{"compound": "CsAs3O6", "space_group": "P2_1, No. 4", "method": "HSE06", "volume per atom [Å³ per atom]": 22.4}
{"compound": "Hf2Os3Si", "space_group": "P6_3/mmc, No. 194", "method": "r²SCAN", "volume per atom [Å³ per atom]": 16.0}
{"compound": "Cu2B2O5", "space_group": "P-1", "method": "r2SCAN+U+rVV10", "volume per atom [Å³ per atom]": 9.6}
{"compound": "BaTiW29Al4Ge2B32", "space_group": "Cmmm, No. 65", "method": "r²SCAN", "volume per atom [Å³ per atom]": 11.3}
{"compound": "Hg3Ti6N4", "space_group": "P63/mmc", "method": "r²SCAN", "volume per atom [Å³ per atom]": 13.3}
{"compound": "CsCu4As2", "space_group": "R-3m, No. 166", "method": "r²SCAN", "volume per atom [Å³ per atom]": 19.5}
{"compound": "LuTe2", "space_group": "C2/m", "method": "r²SCAN", "volume per atom [Å³ per atom]": 33.9}
{"compound": "Sr6MgFe2WO14", "space_group": "P4/n, No. 85", "method": "r2SCAN+U", "volume per atom [Å³ per atom]": 12.9}
{"compound": "Ag2W5S12", "space_group": "P2, No. 3", "method": "r2SCAN+rVV10", "volume per atom [Å³ per atom]": 21.9}
{"compound": "strontium tungstate", "space_group": "P4/nbm, No. 125", "method": "r²SCAN", "volume per atom [Å³ per atom]": 14.6}
{"compound": "SmThGe2", "space_group": "Cmcm", "method": "r²SCAN", "volume per atom [Å³ per atom]": 26.4}
{"compound": "Ge2As2S6ClF", "space_group": "P-1, No. 2", "method": "HSE06+D3", "volume per atom [Å³ per atom]": 23.4}
{"compound": "CaYSi2Te6", "space_group": "P-1, No. 2", "method": "r2SCAN+rVV10", "volume per atom [Å³ per atom]": 30.5}
{"compound": "Ba4HO", "space_group": "Imma", "method": "r²SCAN", "volume per atom [Å³ per atom]": 36.3}
{"compound": "MoRuBi4", "space_group": "P2_12_12, No. 18", "method": "r2SCAN+rVV10", "volume per atom [Å³ per atom]": 25.1}
{"compound": "HfTiO4", "space_group": "P2/c", "method": "r²SCAN", "volume per atom [Å³ per atom]": 11.1}
{"compound": "Rb4Tl2PbHg8CdS16", "space_group": "F222, No. 22", "method": "r2SCAN+rVV10", "volume per atom [Å³ per atom]": 28.1}
{"compound": "Mn(SO4)(SeO3)", "space_group": "P-3", "method": "r2SCAN+rVV10", "volume per atom [Å³ per atom]": 12.2}
{"compound": "Ni9Zn2SbN3", "space_group": "P4/mmm", "method": "r²SCAN", "volume per atom [Å³ per atom]": 10.8}
{"compound": "CsSc4As2Te3", "space_group": "P-6m2, No. 187", "method": "r2SCAN+rVV10", "volume per atom [Å³ per atom]": 26.5}
{"compound": "Ga7Se10", "space_group": "R32, No. 155", "method": "r2SCAN+rVV10", "volume per atom [Å³ per atom]": 25.1}
{"compound": "Ag3HgRu4O12", "space_group": "P1, No. 1", "method": "r²SCAN", "volume per atom [Å³ per atom]": 13.1}
{"compound": "Pb15ZnS32", "space_group": "C2, No. 5", "method": "HSE06", "volume per atom [Å³ per atom]": 23.8}
{"compound": "Co5Si", "space_group": "Pmmn, No. 59", "method": "r²SCAN", "volume per atom [Å³ per atom]": 10.8}
{"compound": "Mg7Ga8SnSe12S8", "space_group": "P-1", "method": "HSE06+D3", "volume per atom [Å³ per atom]": 21.6}
{"compound": "BaNiIr", "space_group": "Imma, No. 74", "method": "r²SCAN", "volume per atom [Å³ per atom]": 19.2}
{"compound": "Cs2SnTe4", "space_group": "C2/c, No. 15", "method": "r2SCAN+rVV10", "volume per atom [Å³ per atom]": 46.3}
{"compound": "In7AlAs8", "space_group": "P-42m, No. 111", "method": "r2SCAN+rVV10", "volume per atom [Å³ per atom]": 27.4}
{"compound": "AcAs", "space_group": "Fm-3m, No. 225", "method": "r2SCAN+rVV10", "volume per atom [Å³ per atom]": 33.0}
{"compound": "FeAsP", "space_group": "P2_12_12_1, No. 19", "method": "r²SCAN", "volume per atom [Å³ per atom]": 13.8}
{"compound": "CaInN", "space_group": "Pmma, No. 51", "method": "r²SCAN", "volume per atom [Å³ per atom]": 19.5}
{"compound": "La4Os12Ir3As49", "space_group": "R3", "method": "r²SCAN", "volume per atom [Å³ per atom]": 18.7}